Simulation summary

Task: estimate the PET-MAD-S 1.6 (machine-learned potential) result for NiTa (P4/nmm, #129) (+0.75% equibiaxial strain in (001)) (remark: without LO-TO splitting).
Answer: highest-frequency Γ mode without LO–TO splitting 232 cm^-1

Q: What does r2SCAN+D3(BJ)-ATM+SOC give for Au3PdZn4 (P4/mmm, #123)?
A: The V/N is 15 A^3/atom.

Q: What does AM05 give for BiCsF6K (P3m1, #156)?
A: The V/N is 20 A^3/atom.

Task: estimate the hybrid DFT (HSE06) result for Cs2F5MoO (I4mm, #107) (-2.4% equibiaxial strain in (001)).
Answer: lattice parameter a 6.431 Å, unit cell dimension c 9.486 Å, theoretical density 4.003 g/cc, mean nearest-neighbour distance 2.177 Å, minimum distance from Mo to its nearest neighbors 1.689 Å and distance from Mo to its farthest first-shell neighbor 1.689 Å

Q: What does PET-MAD-S 1.6 (machine-learned potential) give for Al2BGaSb4 (P3m1, #156)?
A: The compression modulus is 57 GPa.

Task: estimate the DFT (PBEsol) result for Al3Fe3PtRu2Ti3 (Imm2, #44).
Answer: average bond length from Pt to its 8 closest atoms 2.600 Å

Q: What does DFT-LDA give for Ta3Tl (P4/mmm, #123) (pressurized to 4.5 GPa)?
A: The theoretical bandgap energy is 0.0 eV.

Task: estimate the DFT-LDA result for PbCdSnTe3 (Imm2) (remark: without LO-TO splitting).
Answer: highest-frequency Γ mode without LO–TO splitting 119 cm^-1

Task: estimate the DFT (PBEsol) result for CuZnZr2 (P4/mmm, #123).
Answer: N(E) within ~0.2 eV of E_F 0.942 states/eV per atom, average v_F 2.562 10⁵ m/s, Voigt–Reuss–Hill shear modulus 30.07 GPa, VRH Young's modulus 83.39 GPa, C11 143.1 GPa and C12 111.2 GPa

Task: estimate the PET-MAD-S 1.6 (machine-learned potential) result for Nb2PdPt5 (C222, #21).
Answer: E_form -0.7 eV/atom

Task: estimate the WC result for NiPtSi4 (R-3m, #166).
Answer: N(E) within ~0.2 eV of E_F 0.316 states/eV per atom

Task: estimate the DFT (r2SCAN) result for In2S3 (R-3c, #167) (+4.5% shear deformation between [0001] and [1-100]).
Answer: E(ε) − E(0) 3.125 meV/atom and shear stress 0.989 GPa

Q: What does PET-OMAD-S (machine-learned potential) give for Al2As8Ga3In3 (R3m, #160)?
A: The C44 is 26.09 GPa, the Hill-averaged Poisson ratio is 0.283, the Vickers hardness H_V from an empirical formula is 4.548 GPa, the v_L (polycrystal) is 4.440 km/s, the transverse wave speed c_T in a polycrystalline solid is 2.443 km/s and the Debye temperature from elastic wave velocities is 277.9 K.

Q: What does DFT (r2SCAN) give for GeMgO4Zn (Imma, #74)?
A: The theoretical density is 5.229 g/cc, the mean nearest-neighbour distance is 1.919 Å, the lattice parameter a is 5.868 Å, the unit cell dimension b is 5.879 Å, the unit cell dimension c is 8.334 Å and the average bond length from Ge to its 6 closest atoms is 1.924 Å.

Task: estimate the DFT (PBEsol) result for Al3NbTi2 (Cmmm, #65) (remark: without LO-TO splitting).
Answer: highest-frequency Γ mode without LO–TO splitting 320 cm^-1

Q: What does DFT (PBEsol) give for Be2SnSiP4 (I-4) (+3% biaxial strain in the (001) plane)?
A: The E(ε) − E(0) is 14.74 meV/atom and the average in-plane stress (tensile positive) is 4.221 GPa.

Q: What does DFT (r2SCAN) give for HfTiMnAu (P4mm) (on the lattice of HfTiMnNi)?
A: The N(E) within ~0.2 eV of E_F is 0.704 states/eV per atom and the average v_F is 3.727 10⁵ m/s.

Q: What does SevenNet-l3i5 (machine-learned potential) give for AgZnAsSe4 (I-4) (remark: without LO-TO splitting)?
A: The highest-frequency Γ mode without LO–TO splitting is 262 cm^-1.

Task: estimate the hybrid DFT (HSE06) result for stannite BeCu2Se4Sn.
Answer: theoretical direct band gap 0.617 eV

Q: What does DFT (r2SCAN) give for NiCo2SiGe (P-6m2) (at 3 GPa)?
A: The lattice parameter a is 3.737 Å, the unit cell dimension c is 4.894 Å, the theoretical density is 7.781 g/cc, the mean nearest-neighbour distance is 2.320 Å, the minimum distance from Ge to its nearest neighbors is 2.447 Å and the distance from Ge to its farthest first-shell neighbor is 2.473 Å.

Task: estimate the MS1 result for W2Cr3Si (Amm2).
Answer: N(E) within ~0.2 eV of E_F 0.515 states/eV per atom

Q: What does DFT-LDA give for CsF6GaZn (P312, #149) (fixed CsZnAlF6 cell)?
A: The theoretical bandgap energy is 4.8 eV.

Q: What does DFT-LDA give for CdPb3STe3 (R3m, #160)?
A: The V/N is 29 A^3/atom.

Task: estimate the PET-OMat-S (machine-learned potential) result for Hf4Ge4SeS3 (I4mm).
Answer: transverse wave speed c_T in a polycrystalline solid 2.884 km/s and Debye temperature from elastic wave velocities 363.8 K

Q: What does DFT (PBEsol) give for HgO (R3m, #160) (remark: without LO-TO splitting)?
A: The highest-frequency Γ mode without LO–TO splitting is 308 cm^-1.

Task: estimate the PET-OMAD-S (machine-learned potential) result for LaAuGa6 (P4/mmm).
Answer: E_form -0.4 eV/atom

Task: estimate the r2SCAN+rVV10 result for CsInO2 (R-3m, #166) (fixed RbInO2 cell).
Answer: theoretical bandgap energy 3.1 eV

Q: What does DFT (r2SCAN) give for Hf5Pd (P4/mmm)?
A: The lowest zone-center optical phonon frequency (negative if imaginary) is 53.27 cm^-1.

Q: What does DFT (r2SCAN) give for MgNi2Al (P4/mmm)?
A: The N(E) within ~0.2 eV of E_F is 0.501 states/eV per atom, the average v_F is 4.824 10⁵ m/s, the polarization-averaged intraband plasma energy is 6.226 eV, the free-carrier plasma energy in the ab plane is 5.980 eV, the unscreened plasma frequency along c is 6.693 eV and the direction-averaged resistivity scaling figure of merit (ρ_0λ) is 8.106 10⁻¹⁶ Ω m².

Q: What does r2SCAN+D3(BJ)-ATM give for CuAg2Al3S6 (C2) (remark: doubtful: it includes the strain energy of another functional's geometry)?
A: The E_form is -0.9 eV/atom.

Q: What does rVV10 give for Mo3S6Te2Zr (P3m1, #156)?
A: The compression modulus is 50 GPa.

Task: estimate the DFT (r2SCAN) result for AlGaO2S2Zn (C2, #5) (-1% equibiaxial strain in (001)) (remark: without LO-TO splitting).
Answer: highest-frequency Γ mode without LO–TO splitting 716 cm^-1